Simulation summary

Q: What does r2SCAN give for chalcopyrite silver gallium telluride (uniaxial strain ∥ [110]: +1%)?
A: The hole mass (harmonic mean over directions) is 0.167 m_e, the energy relative to the unstrained cell is 0.438 meV/atom and the uniaxial stress, positive in tension is 0.476 GPa.